{"compound": "Zn7Cu", "space_group": "Fmmm", "method": "LDA", "remark": "doubtful: the k-mesh, or the interpolation on it, may be too coarse", "DOS near E_F (about ±0.2 eV) [states/eV per atom]": 0.311}
{"compound": "CuLu3O6", "space_group": "#2", "system": "-1.5% [010] uniaxial strain", "method": "PBEsol+DMFT", "largest paramagnetic-state d-shell local moment at long times [Bohr magnetons]": 0.000, "instantaneous d-shell moment (maximum over sites) [Bohr magnetons]": 0.813}